Compound & System & Theory & Remark & Distance from O to its nearest bonded Al neighbour [Å] & Longest O–Al bond length [Å] \\
\hline
clean (0001) face of Al$_{2}$O$_{3}$ in the alpha phase & surface O atom (bonded to 5 Al; 2.2 Å below the adsorbate-free surface's top heavy atom; one of 3 alike) beside the adsorbed product of the step SiMe3(NMe2) → SiMe3* + NMe2*, areal coverage of 0.73 per square nanometer & r²SCAN+rVV10 & the product may have lower forms & 1.88 & 2.19 \\